Simulation summary

With rev-vdW-DF2, we obtain for Rh(C2H4)Cp adsorbed on Rh(211) a minimum Rh(ads)-Rh(surf) bond distance of 2.65 Å, a nearest-neighbour C_ads–Rh_surf distance of 2.17 Å, a longest Rh-C bond length in the adsorbate of 2.20 Å and a longest C–C bond in the adsorbed species of 1.48 Å.